{"compound": "IrNi5Zn6", "space_group": "Cmmm", "system": "(010) slab, film 6.1 angstroms in thickness", "method": "DFT-LDA", "theoretical band gap [eV]": 0.0}
{"compound": "NiAu4Cu5", "space_group": "P4/mmm", "system": "(101) surface, 11.0 Å film", "method": "hybrid DFT (HSE06)", "theoretical band gap [eV]": 0.0}